First-principles data

At the PBEsol ΔSCF on r2SCAN geometries level, Cl on C's site next to Mg on Si's site in 4H-SiC in P63mc (4H polytype, charge +1, on the C site with 4 Si at 1.89 Å and the Si site with 4 C at 1.89 to 1.90 Å, atom: Cl with 3 Si at 2.24 to 2.31 Å and 1 Mg at 2.33 Å, part of the defect) (remark: such values missed their lab check, which had only other elements) shows a Cl 2p core-level binding energy shift relative to substitutional Cl on the C site in charge state +3 of -0.89 eV.
According to HSE06 ΔSCF on r2SCAN geometries, the Cl–Y complex (Cl_{O}–Y_{Al}) in α-aluminum(III) oxide in R-3c (charge +1, atom: Cl with 3 Al at 2.14 to 2.24 Å, 1 Y at 2.54 Å and 6 O at 2.69 to 2.76 Å, part of the defect) (remark: such values missed their lab check, which had only other elements) has a Cl 2p core-level binding energy shift relative to substitutional Cl on the O site in charge state +1 of -0.26 eV.